Simulation summary

[transition-state theory on rev-vdW-DF2//r2SCAN+rVV10 (no better than guessing on published processes)] adsorbate-free Ru(0001) against model SiOCH (methylated a-SiO2, 2.8 Si-bound CH3 and 1.4 OH per square nanometre), initial uptake of bis(ethylcyclopentadienyl)ruthenium after the inhibitor benzotriazole (100 Pa; a full layer wherever it stays), precursor at 10 Pa (remark: this method missed its lab check on sticking probabilities; first steps on ideal surfaces, not a film's selectivity; one patch of a glass that a learned potential made; the slab may have a lower form; this approach missed its lab check on selectivity; uptake on Ru(0001) may be too high; uptake on SiOCH may be too high): log10 of the relative uptake rate on Ru(0001) versus SiOCH at 250 °C = 17.5, log10 of the relative uptake rate on Ru(0001) versus SiOCH at 350 °C = 14.3